Simulation summary

| Formula | Space group | lab value | Theory | Density ρ [g/cm³] | Cohesive energy per atom [eV/atom] |
|---|---|---|---|---|---|
| tetragonal NbI5 | I4 | NbI5 (phase not stated): density = 5.32 g/cm³ | r2SCAN+rVV10 | 4.85 | 2.82 |